Simulation summary

When an O atom (bonded to 1 In and 2 Ga; to 1 In and 3 Ga without the defect; 2.52 Å from the defect) at an O vacancy (charge +2; the missing O was bonded to 2 In and 1 Ga; nearest metals Ga at 2.4 Å, In at 2.5 Å, In at 2.5 Å, Ga at 3.0 Å and Zn at 3.1 Å) in a-InGaZnO4 is calculated with HSE06 on r2SCAN geometries (remark: such values missed their lab check; a learned potential made the glass), the ¹⁷O quadrupolar coupling constant C_Q is 3.84 MHz.